Simulation summary

rVV10 predicts that BiLi7O6 in R3 has an electron effective mass m* of 0.72 m_0.
HSE06 predicts that ordered Mg0.75Cd0.25O in Cmmm has an electron effective mass m* of 0.31 m_0.
r2SCAN gives Li2AgF3 in P-3m1 an electron effective mass m* of 1.18 m_0.
HLE16 gives PtSnS3Se in Pm an electron effective mass m* of 0.72 m_0.
PBEsol gives AlInZn3Se6 in R3 ((0001) in-plane biaxial strain of -1.5%) an electron effective mass m* of 0.13 m_0.
r2SCAN+D3(BJ) predicts that NbLu2LiO6 in P21/c has an electron effective mass m* of 1.31 m_0.
r2SCAN predicts that Ta4Li3CsS12 in Im-3 (remark: doubtful) has an electron effective mass m* of 0.15 m_0.
LDA gives ZrHg3Se2Br6 in P21/c (remark: doubtful) an electron effective mass m* of 0.43 m_0.
LDA predicts that Al2ScLaO6 in P4/mmm ([100]–[001] shear strain: +0.75%) has an electron effective mass m* of 0.64 m_0.
r2SCAN predicts that InRbP in C2/m (remark: doubtful) has an electron effective mass m* of 0.34 m_0.
r2SCAN predicts that Mg6Cd4TeS3Se6 in Pm has an electron effective mass m* of 0.19 m_0.
PBEsol gives Ag2SrGeS4 in Pmn21 ((100) in-plane biaxial strain of +3%) an electron effective mass m* of 0.20 m_0.
MS-PBEl gives GaVO4 (gallium orthovanadate) in I41/amd (remark: doubtful) an electron effective mass m* of 1.66 m_0.
LDA gives AuInGeSe2S2 in C2 an electron effective mass m* of 0.11 m_0.
r2SCAN predicts that AlNbO4 in Cmcm (remark: doubtful: two programs disagree under PBEsol) has an electron effective mass m* of 2.06 m_0.
HSE03+SOC gives C4H5N3Te in P-1 (remark: doubtful) an electron effective mass m* of 1.84 m_0.